DFT results

We ran LDA on Al2 Pd1 Si2 (P-3m1) and found that its density of states within about 0.2 eV of the Fermi energy is 0.304 states/eV per atom.

When Ni1 Si4 Zr1 (R-3m) is calculated with PBEsol, the density of states within about 0.2 eV of the Fermi energy is 0.274 states/eV per atom.

We ran PBE on Pt3Pd3GeSi2 (P-62m) (+3.6% biaxial strain in the (0001) plane) and found that its density of states within about 0.2 eV of the Fermi energy is 0.190 states/eV per atom, its E_strain is 15.12 meV atom⁻¹ and its half-trace of the in-plane stress tensor (compression negative) is 3.599 GPa.

We ran optB88-vdW on Fe1 Ni1 (R-3m) and found that its density of states within about 0.2 eV of the Fermi energy is 1.173 states/eV per atom, its degree of spin polarisation around E_F is -51.19 % and its maximum spin magnetic moment on a single atom is 2.560 μB. In the lab, Fe0.5Ni0.5 (alloy, Fm-3m) shows an ordered moment of 2.54 μB (single crystal, for Fe, 300 K, disordered, neutron scattering).

We ran LDA+U on Al1 O6 Sr2 V1 (P4/mmm) and found that its density of states within about 0.2 eV of the Fermi energy is 0.086 states/eV per atom.

When bcc iron (Im-3m) is calculated with PBE, the density of states within about 0.2 eV of the Fermi energy is 0.966 states/eV per atom, the mean Fermi velocity ⟨v_F⟩ is 3.966 10⁵ m/s, the degree of spin polarisation around E_F is 45.80 %, the Voigt–Reuss–Hill shear modulus is 82.79 GPa, the Hill-averaged Young's modulus is 217.1 GPa and the C11 is 277.9 GPa. When it is measured, the shear modulus is 80 GPa (99.9+% purity), the Young's modulus is 211.4 GPa (293 K, soft iron) and the C11 is 228 GPa (bcc, single crystal, 298 K).

When Hf1 N2 Zr1 (P-6m2) (+1% uniaxial strain along [1-100], other dimensions held) is calculated with WC, the density of states within about 0.2 eV of the Fermi energy is 0.261 states/eV per atom.

When B2 CoGa is calculated with PBE, the density of states within about 0.2 eV of the Fermi energy is 0.636 states/eV per atom and the mean Fermi velocity ⟨v_F⟩ is 2.660 10⁵ m/s.